Q: What does LAK + Landauer transport give for interstitial F at the Σ11 (113)[1-10] symmetric tilt grain boundary in L12 Al3Sc (GB solute coverage = 1.81 atoms nm⁻²) (remark: the same calculation in r2SCAN missed its lab check on pure metals' clean boundaries; may not be converged)?
A: The specific resistance added to the clean boundary's is -0.27 fΩ m², the specific resistance is 1.51 fΩ m², the mean electron reflection probability is 46.3 % and the Landauer conductance per area is 0.3067 ×10¹⁵ S/m².